Calculated properties

We ran r2SCAN on F4 Pb1 Sr1 (space group P4/mmm, no. 123) and found that its Pb 6s electron count per atom (filled states) is 1.9, its VBM-referenced center of mass of the occupied Pb 6s partial DOS is -4.30 eV, its Pb 6p electron count per atom (filled states) is 0.7, its VBM-referenced center of mass of the occupied Pb 6p partial DOS is -3.28 eV, its F 2p electron count per atom (filled states) is 5.7 and its VBM-referenced center of mass of the occupied F 2p partial DOS is -2.48 eV.